DFT results

We ran PET-MAD-S 1.6+D3(BJ) (machine-learned potential) on trigonal Mg₃Sb₂ (trimagnesium diantimonide) (space group P-3m1) (-1.5% axial strain along [11-20] at fixed cross-section) and found that its lowest optical phonon at the zone centre (negative if imaginary) is 81.88 cm⁻¹.